{"compound": "AlSiS", "space_group": "R-3m, rhombohedral", "method": "DFT-HSE06", "theoretical minimum direct energy gap [eV]": 2.17}
{"compound": "Ag3Te2", "space_group": "C2/m, monoclinic", "method": "DFT-HSE06", "theoretical minimum direct energy gap [eV]": 0.53}
{"compound": "Rb2ZrTe3", "space_group": "P21/c", "method": "DFT-HSE06", "theoretical minimum direct energy gap [eV]": 0.81}
{"compound": "Ag2RuF6", "space_group": "C2/m", "method": "DFT-HSE06", "theoretical minimum direct energy gap [eV]": 2.44}
{"compound": "ZnCd2MgTe4", "space_group": "I-42m, tetragonal", "method": "DFT-HSE06", "theoretical minimum direct energy gap [eV]": 2.07}
{"compound": "Be2ZnTe3", "space_group": "Cc, monoclinic", "method": "DFT-HSE06", "theoretical minimum direct energy gap [eV]": 3.11, "volumetric mass density [g/cm^3]": 5.29, "energy above the convex hull of competing phases [meV per atom]": 14}
{"compound": "Ca2GeO4", "space_group": "Pnma", "method": "DFT-HSE06", "theoretical minimum direct energy gap [eV]": 5.54}
{"compound": "ordered Mg0.2Hg0.8S", "space_group": "I-4m2, tetragonal", "method": "DFT-HSE06", "theoretical minimum direct energy gap [eV]": 0.96}